We ran DFT-PBEsol on SnSbO2Cl [Cmcm, No. 63] and found that its mass density is 5.839 g/cm^3, its average nearest-neighbor distance is 2.384 Å, its a-axis lattice constant is 5.469 Å, its unit-cell parameter b is 11.85 Å, its c-axis length is 5.403 Å and its mean separation ⟨d⟩ between tin and its 4 closest neighbors is 2.384 Å.
We ran DFT-PBEsol on Cd substituting for Bi (site 2 of 2) in ScBi2InO6 [R3] (1 in 8) and found that its calculated largest energy gap near the Fermi level is 2.882 eV and its calculated gap between the highest occupied and lowest unoccupied levels is 0.000 eV.